DFT results

Calculations on HfTiN2 (Pmmn) with PET-OMat-S (machine-learned potential) yield a lowest Γ-point phonon frequency excluding acoustic modes (imaginary reported as negative) of 120.0 cm-1.

With GGA-PBEsol, we obtain for Ir5V (P4/mmm, #123) (in the VPt5 lattice) a lowest Γ-point phonon frequency excluding acoustic modes (imaginary reported as negative) of 66.58 cm-1.

With HSE06 hybrid DFT, we obtain for delta′-NbN (P6_3/mmc, #194) a lowest Γ-point phonon frequency excluding acoustic modes (imaginary reported as negative) of 185.1 cm-1.

Calculations on CdHgSTe (Pmm2) with r2SCAN meta-GGA yield a lowest Γ-point phonon frequency excluding acoustic modes (imaginary reported as negative) of 20.13 cm-1.

With PET-OMAD-S (machine-learned potential), we obtain for Al3AgAs2Te2 (P-4m2, #115) a lowest Γ-point phonon frequency excluding acoustic modes (imaginary reported as negative) of 35.86 cm-1.

Calculations on IrLa2Te (R-3m, #166) with r2SCAN meta-GGA yield a lowest Γ-point phonon frequency excluding acoustic modes (imaginary reported as negative) of 72.80 cm-1.

Calculations on Pt2ZrSSe5 (P3m1, #156) with rVV10 yield a lowest Γ-point phonon frequency excluding acoustic modes (imaginary reported as negative) of 25.68 cm-1.

Calculations on ZrHf3Se8 (P-3m1, #164) (at 2 GPa) with r2SCAN+rVV10 yield a lowest Γ-point phonon frequency excluding acoustic modes (imaginary reported as negative) of 19.75 cm-1.